Computed values

| formula | system | method | remark | result |
|---|---|---|---|---|
| elementary step *Ni(tmeda)Cl2 + *AlH2 → *Ni(tmeda)Cl + *AlH2Cl on NiAl(110) (Al/Ni-terminated) | tmeda: tetramethylethylenediamine | harmonic transition-state theory on RPBE//rev-vdW-DF2 | the saddle is only one stage's, and another may be higher; DFT didn't follow the whole path | log10(k_f/s⁻¹) at 200 °C, per site at unit coverages 10.5; log10(k_f/s⁻¹) at 300 °C, per site at unit coverages 10.8; log10(k_f/s⁻¹) at 400 °C, per site at unit coverages 11.0; log10 of the reverse rate coefficient in s⁻¹ per surface site at 300 °C, for unit coverages of the reacting species 0.9 |
| loss of one H atom from adsorbed CHCCHC to the Al/Ir-terminated IrAl(110) surface, leaving CCHCC* and H* | - | harmonic transition-state theory on rev-vdW-DF2 | this method missed its lab check on barriers; a much lower path may exist | base-10 logarithm of the forward reaction rate constant in s⁻¹ at 200 °C 1.3; base-10 logarithm of the forward reaction rate constant in s⁻¹ at 300 °C 3.5; base-10 logarithm of the forward reaction rate constant in s⁻¹ at 400 °C 5.1; log10 of the reverse rate coefficient in s⁻¹ per surface site at 300 °C, for unit coverages of the reacting species 4.7 |
| reaction Ni(dmap)2* → Ni(dmap)* + dmap* on Ni/Si-terminated NiSi(111) | dmap: 1-dimethylamino-2-propoxide | harmonic transition-state theory on optB88-vdW//rev-vdW-DF2 | the same calculation in rev-vdW-DF2 missed its lab check on barriers; the surface itself rearranges; DFT didn't follow the whole path | base-10 logarithm of the forward reaction rate constant in s⁻¹ at 200 °C 11.1; base-10 logarithm of the forward reaction rate constant in s⁻¹ at 300 °C 11.5; base-10 logarithm of the forward reaction rate constant in s⁻¹ at 400 °C 11.8; log10 of the reverse rate coefficient in s⁻¹ per surface site at 300 °C, for unit coverages of the reacting species -15.5; log₁₀ of the surface reaction probability per collision from the gas phase at 300 °C 0.0 |
| decomposition of adsorbed CH3OH to adsorbed CH3 and adsorbed OH on Mo(110) with 7.1 preadsorbed F atoms per nm² | cell cross-section 1.12 nm^2 | harmonic transition-state theory on r2SCAN+rVV10//rev-vdW-DF2 | the same calculation in rev-vdW-DF2 missed its lab check on clean surfaces' barriers; the barrier may be too high, as the path starts above the reactants' lowest state; the layer rearranges into a higher form than its reference, and a lower one may exist | base-10 logarithm of the forward reaction rate constant in s⁻¹ at 200 °C 1.2; base-10 logarithm of the forward reaction rate constant in s⁻¹ at 300 °C 3.6; base-10 logarithm of the forward reaction rate constant in s⁻¹ at 400 °C 5.2; decadic logarithm of the reactive sticking coefficient at 300 °C in the absence of blocking by the layer -4.6 |